Calculated properties

When a freestanding sheet of Cd3Pb2SiCl18 is calculated with PBEsol, the formation enthalpy is -0.93 eV atom⁻¹.
When LaAl2BO6 (R32, #155) is calculated with SevenNet-l3i5 (machine-learned potential), the formation enthalpy is -2.59 eV atom⁻¹.
We ran PET-OMAD-S (machine-learned potential) on ordered Al0.5Ga0.5N (Amm2, #38) (remark: doubtful: it includes the strain energy of another functional's geometry) and found that its formation enthalpy is -0.61 eV atom⁻¹.
When ordered NbS0.5Se1.5 (P3m1, #156) is calculated with PBE (remark: doubtful: it includes the strain energy of another functional's geometry), the formation enthalpy is -0.89 eV atom⁻¹.